GeO<sub>4</sub>Si [C222<sub>1</sub>, no. 20], (110) surface, film 15.2 angstroms in thickness
functional: SevenNet-l3i5 (machine-learned potential)
surface energy γ: 0.89 J/m^2

AsBrCoZn [R3m, no. 160]
functional: MACE-MPA-0 (machine-learned potential)
remark: doubtful: it relaxed to a cell whose proportions differ from the given one's by over 8%
V/N: 21.5 Å3/atom

Al<sub>4</sub>C<sub>4</sub>Th [I4/m, no. 87], neutral antisite Th on the Al sublattice, 27-atom supercell, elemental reference states
functional: r2SCAN
E<sub>f</sub>: 2.54 eV

AlGa<sub>3</sub>P<sub>4</sub> [Pmm2, no. 25], neutral Ga-site vacancy (site 2 of 2), supercell of 32 atoms
functional: PBEsol
remark: doubtful: the moment doesn't fit the electron count, so bands are partly filled on this k-mesh
total spin moment per cell: 1.885 μ_B
largest local magnetic moment (spin contribution): 0.153 μ_B

SnSSe [P3m1], P substituting for S (site 2 of 3), 1 in 12
functional: PBE+D3(BJ)
unit-cell parameter a: 3.777 Å
length of lattice vector c: 17.41 Å
doped-site bond distance d<sub>avg</sub>, averaged over the 3 nearest neighbours: 2.604 Å
relative change in mean atomic volume: -1.389 %

Li<sub>9</sub>NP<sub>2</sub> [R-3m, no. 166]
functional: LDA
remark: doubtful: it includes the strain energy of another functional's geometry
ΔH<sub>f</sub>: -0.56 eV atom⁻¹

Al<sub>2</sub>AsP [P3m1, no. 156], (11-20) surface, film 7.9 angstroms in thickness
functional: PBE
mean nearest-neighbour distance: 2.374 Å
z<sub>max</sub> − z<sub>min</sub> of the slab's atomic positions: 6.576 Å
closest atom–atom distance: 2.322 Å

Au5CuSn6 [R-3]
functional: optB86b-vdW
DOS near E<sub>F</sub> (about ±0.4 eV): 0.350 states/eV per atom

NaYAgIn [P4mm]
functional: PBE
unit-cell parameter a: 3.623 Å
length of lattice vector c: 7.752 Å
mass density: 5.461 g/cm³
mean nearest-neighbour distance: 3.158 Å
closest atom–atom distance: 3.099 Å

cubic PdSe<sub>2</sub>, substitutional Te on the Se site, 1 out of 16
functional: PBE
DOS near E<sub>F</sub> (about ±0.4 eV): 0.579 states/eV per atom

ferroelectric LiNbO<sub>3</sub> [R3c, no. 161], (11-20) surface, film 5.1 angstroms in thickness
functional: r2SCAN
E<sub>vac</sub> − E<sub>CBM</sub>: 2.94 eV
lab value: LiNbO3 (R3c): electron affinity = 1.5 eV

BaSi [Cmcm], (100) surface, 7.6 Å film
functional: PBE+D3
work function: 3.08 eV